## Na2Pb2O3 [No. 155]
r²SCAN results
magnetic moment per atom: 0.00 Bohr magnetons per atom

## LaPtGe [No. 187]
r²SCAN results
theoretical density: 9.78 g cm⁻³
energy above the convex hull of competing phases: 30 meV per atom
atomization energy per atom: 5.67 eV per atom
total DOS at the Fermi energy: 0.74 per eV per atom

## rhombohedral BaCeO3
DD-r2SCANH with spin-orbit coupling results
theoretical band gap Eg: 4.41 eV
lab value: BaCeO3 (perovskite, Pnma): band gap = 3.2 eV

## Mg4RhPd3 [Im-3m]
r²SCAN results
lowest principal value of ρe-ph at room temperature from the r2SCAN functional: 5.01 μΩ-cm
ρ_max/ρ_min over crystal directions in r2SCAN: 1
phonon contribution to the resistivity at 77 K (Ziman formula, r2SCAN meta-GGA): 0.77 μΩ-cm
phonon-limited (1/ρ)(dρ/dT) at room temperature from r2SCAN: 0.37 % per K
r2SCAN Drude scattering time τ at room temperature: 39.1 fs
plasma energy ħω_p (r2SCAN): 5.00 eV